Simulation summary

r2SCAN+rVV10 predicts that the reaction Si-H + HBr → Si-Br + H2 of one molecule with one Si-H bond in hydrogenated amorphous silicon carbonitride (SiCN:H) with 39% H (modelled as Si36N22C28H54) (at one 1.5 Å bond picked for a low transition state, with the attacked Si bonded to 1 H, 1 N and 2 C, and the leaving H to 1 Si, at the transition state) (remark: the glass is a bond-switching model; the highest of 2 saddles) has a wavenumber of the imaginary mode with the remaining glass immobilised of 238 cm-1, a leaving-group distance d(Si–H_lg) at the attacked Si of 2.20 Å, a Si(attacked)–Br(molecule) distance of 3.97 Å, a r(Br_mol···H_transferred) of 2.26 Å and a H(leaving)–H(transferred) distance of 0.79 Å.